According to DFT-HSE06, MoFeLa2O6 in P21/c has an atomic volume of 12.6 Å³ per atom. At the DFT-r2SCAN level, cubic perovskite caesium tin bromide shows an atomic volume of 39.6 Å³ per atom. At the r2SCAN+U level, RuCuO4 in Cmmm shows a total magnetic moment per atom of 0.00 μ_B/atom. At the DFT-r2SCAN level, Sr2FeAuS4 in Pmm2 shows a density ρ of 4.59 g/cm3, an energy above the convex hull of competing phases of 77 meV/atom and an E_coh per atom of 4.29 eV atom⁻¹. According to DFT-r2SCAN, Zn5Fe3Ti4 in P-6m2 has a total magnetic moment per atom of 0.17 μ_B/atom. According to DFT-r2SCAN, CoWB in Pnma has a G of 215 GPa and a modulus of elasticity in tension of 537 GPa. According to r2SCAN+rVV10, ScHSe in P-6m2 has a formation enthalpy of -1.45 eV atom⁻¹. According to r2SCAN+U, CuFeGa4O8 in P-1 has an atomic volume of 10.5 Å³ per atom. At the DFT-r2SCAN level, NbMn4Ga2C3 in R-3m shows an atomic volume of 11.4 Å³ per atom. According to r2SCAN+rVV10, Bi2PN in P-62m has a formation enthalpy of 0.17 eV atom⁻¹. At the DFT-r2SCAN level, RhPt3O5 in P42/m (remark: the magnetic order is undecided) shows a largest site-resolved magnetic moment of 0.81 μB, a volume magnetization μ_0M of 0.00 T, a spin polarization ratio at the Fermi energy (absolute value) of 0.00 % and an energy advantage of parallel spin alignment over the best alternative arrangement of -3 meV per magnetic atom. According to DFT-HSE06, Ti3Cr2SiO10 in C2 has a calculated smallest direct gap of 2.52 eV, a density ρ of 3.85 g/cm3 and an energy above the convex hull of competing phases of 59 meV/atom. At the r2SCAN+U level, VCrLi2O4 in I-4m2 shows a formation enthalpy of -2.41 eV atom⁻¹. According to r2SCAN+rVV10, SrAs2O6 in P-31m has a total magnetic moment per atom of 0.00 μ_B/atom. According to r2SCAN+rVV10, Sn3Cu2SiN4 in P21 (remark: the magnetic order is undecided) has a total magnetic moment per atom of 0.02 μ_B/atom. According to HSE06, with r2SCAN's spin-orbit correction, Ba4As2Te in Cc (light: 638, lifetime: 1, gap: HSE06, bands: semilocal) has a calculated absorber band gap in the cell of 1.67 eV. According to DFT-HSE06, rhombohedral BiAlO3 in R3c has a calculated smallest direct gap of 4.14 eV. At the r2SCAN+rVV10 level, TiPtSb in F-43m shows a total magnetic moment per atom of 0.33 μ_B/atom. At the DFT-r2SCAN level, zinc-blende GaN in F-43m shows a total magnetic moment per atom of 0.00 μ_B/atom. According to r2SCAN+rVV10, GeTeSe4 in P21/m has a total magnetic moment per atom of 0.00 μ_B/atom. At the DFT-HSE06 level, Ruddlesden–Popper Fe2Sr3O5F2 shows a calculated smallest direct gap of 3.69 eV. According to DFT-r2SCAN, NiCo8Ge in Cmmm has a formation enthalpy of -0.01 eV atom⁻¹. According to DFT-r2SCAN, GaAgAu2 in Pmc21 has a density ρ of 13.35 g/cm3, an energy above the convex hull of competing phases of 22 meV/atom, an E_coh per atom of 3.27 eV atom⁻¹ and a DOS at the Fermi level of 0.25 per eV per atom. According to DFT-r2SCAN, Mg3Sr2O5 in C2/m has a density ρ of 4.32 g/cm3, an energy above the convex hull of competing phases of 74 meV/atom and an E_coh per atom of 5.19 eV atom⁻¹. According to r2SCAN+rVV10, GaSiBO5 in P21/c has an atomic volume of 11.4 Å³ per atom. According to r2SCAN+rVV10, OsTh2Te in R-3m has a density ρ of 11.25 g/cm3, an energy above the convex hull of competing phases of -46 meV/atom, an E_coh per atom of 6.89 eV atom⁻¹ and a DOS at the Fermi level of 0.30 per eV per atom. At the diffusion Monte Carlo on cohesion (with LDA's fixed nodes) level, SiAs4Te7 in P-3m1 shows an E_coh (DMC) of 2.74 eV atom⁻¹. At the DFT-r2SCAN level, SnAg6F12 in R-3 shows a formation enthalpy of -1.65 eV atom⁻¹. According to r2SCAN+U+rVV10, InCrBr7 in P-1 has an atomic volume of 29.5 Å³ per atom. At the DFT-r2SCAN level, CuFeNaAsTe in P3m1 shows an atomic volume of 21.8 Å³ per atom. According to r2SCAN+rVV10, SnCoNiCuS4 in Pc has a total magnetic moment per atom of 0.00 μ_B/atom. According to r2SCAN+U, In8Fe3MnCu4O20 in Pmm2 has a K_0 of 165 GPa.